Computed values

Compound	Symmetry	Case	Functional	Remark	Isotropic part of the zinc-67 hyperfine coupling [MHz]	⁶⁷Zn dipolar hyperfine coupling T (A∥ = a$_{iso}$ + 2T) [MHz]
wurtzite zinc monoxide	P6$_{3}$mc, no. 186	$\mathrm{C_{O}}$, charge +1, spin 3/2, about C3v symmetry, nucleus: Zn with 4 O at 1.96 to 1.98 Å, 3.8 Å from the atom with the most spin, mean of 3 alike	r2SCAN on HSE06 geometries	this charge is never the stable one; the isotropic part lacks core polarization	-0.87	0.06
indium gallium zinc oxide	P2/m, no. 10	$\mathrm{V_{Ga}}$–$\mathrm{Hf_{In}}$, Ga and Zn ordered in rows, charge -1, spin 1/2, on the In site with 6 O at a mean 2.19 Å, about C1 symmetry, nucleus: Zn with 4 O at 1.95 to 2.00 Å, 1.96 Å from the atom with the most spin, the higher in isotropic coupling's size of 2 such	DD-PBE0 on HSE06 geometries	the isotropic part lacks core polarization	-17.9	-1.90